Calculations on a (100)-oriented tetragonal K2MgGeS4 surface (I-42m) (film 11.4 angstroms in thickness) with HSE06 yield an average nearest-neighbor distance of 2.505 angstrom, a height difference between the highest and lowest nuclei in the film of 10.22 angstrom and a smallest interatomic separation of 2.221 angstrom.
With HSE06, we obtain for a (100)-oriented Ruddlesden–Popper NaLaTiO4 surface (film 5.6 angstroms in thickness) an average nearest-neighbor distance of 2.014 angstrom, a height difference between the highest and lowest nuclei in the film of 4.234 angstrom and a smallest interatomic separation of 1.695 angstrom.
Calculations on a film with its surfaces parallel to the (110) planes of SnAu (thickness ~15 Å, Bi replacing the outermost Sn atoms) with PBEsol yield an average nearest-neighbor distance of 2.994 angstrom, a height difference Δz between the highest and lowest atoms of 12.94 angstrom and a d_NN between a substituted site and the rest of the film of 3.043 angstrom.
Calculations on a (001)-oriented orthorhombic LaZrCu surface (Cmcm) (film 4.9 angstroms in thickness) with r2SCAN yield an average nearest-neighbor distance of 2.841 angstrom, a height difference between the highest and lowest nuclei in the film of 2.859 angstrom and a smallest interatomic separation of 2.827 angstrom.
Calculations on a (010)-oriented orthorhombic TaCo6Al5 surface (Cmmm) (film 12.2 angstroms in thickness) with PBEsol yield an average nearest-neighbor distance of 2.433 angstrom, a height difference between the highest and lowest nuclei in the film of 10.38 angstrom and a smallest interatomic separation of 2.385 angstrom.
With r2SCAN, we obtain for a (110)-oriented tetragonal MgPt2Al surface (P4/mmm) (film 10.2 angstroms in thickness) an average nearest-neighbor distance of 2.620 angstrom, a height difference between the highest and lowest nuclei in the film of 8.678 angstrom and a smallest interatomic separation of 2.479 angstrom.
Calculations on a (001)-oriented triclinic Pt2Cu13 surface (P-1) (film 10.9 angstroms in thickness) with r2SCAN yield an average nearest-neighbor distance of 2.485 angstrom, a height difference between the highest and lowest nuclei in the film of 9.574 angstrom and a smallest interatomic separation of 2.437 angstrom.
Calculations on a (10-10)-oriented hexagonal SnAs surface (P6_3/mmc) (film 13.7 angstroms in thickness) with r2SCAN yield an average nearest-neighbor distance of 2.839 angstrom, a height difference between the highest and lowest nuclei in the film of 12.70 angstrom and a smallest interatomic separation of 2.765 angstrom.
Calculations on a (010)-oriented orthorhombic PtPdSi2 surface (Pmc2_1) (film 6.0 angstroms in thickness) with r2SCAN yield an average nearest-neighbor distance of 2.373 angstrom, a height difference between the highest and lowest nuclei in the film of 4.665 angstrom and a smallest interatomic separation of 2.345 angstrom.
With PBEsol, we obtain for a (001)-oriented NaCl-type TmS surface (film 5.5 angstroms in thickness) an average nearest-neighbor distance of 2.714 angstrom, a height difference between the highest and lowest nuclei in the film of 2.924 angstrom and a smallest interatomic separation of 2.714 angstrom.
With PBEsol, we obtain for a (11-20) film of LaAgPb (about 7 Å thick, with Mg for the outermost Ag) an average nearest-neighbor distance of 3.017 angstrom, a height difference Δz between the highest and lowest atoms of 5.413 angstrom and a d_NN between a substituted site and the rest of the film of 2.924 angstrom.
Calculations on the (111) surface of vacancy-ordered double perovskite Cs2SnBr6 (Fm-3m) (18.7 Å film) with r2SCAN yield an average nearest-neighbor distance of 2.897 angstrom, a height difference between the highest and lowest nuclei in the film of 15.72 angstrom and a smallest interatomic separation of 2.622 angstrom.
With r2SCAN, we obtain for a (10-10)-oriented hexagonal V2GaC surface (P6_3/mmc) (film 10.0 angstroms in thickness) an average nearest-neighbor distance of 2.146 angstrom, a height difference between the highest and lowest nuclei in the film of 9.130 angstrom and a smallest interatomic separation of 1.944 angstrom.
Calculations on the (100) surface of Zr3SiN (Cmcm) (3.4 Å film) with r2SCAN yield an average nearest-neighbor distance of 2.211 angstrom, a height difference between the highest and lowest nuclei in the film of 2.483 angstrom and a smallest interatomic separation of 2.027 angstrom.
With r2SCAN, we obtain for a (100)-oriented monoclinic ZrSnS4 surface (P2_1) (film 6.2 angstroms in thickness) an average nearest-neighbor distance of 2.396 angstrom, a height difference between the highest and lowest nuclei in the film of 5.702 angstrom and a smallest interatomic separation of 2.350 angstrom.
With r2SCAN, we obtain for the (10-10) surface of ThNiAl (P-62m) (18.0 Å film) an average nearest-neighbor distance of 2.695 angstrom, a height difference between the highest and lowest nuclei in the film of 17.02 angstrom and a smallest interatomic separation of 2.502 angstrom.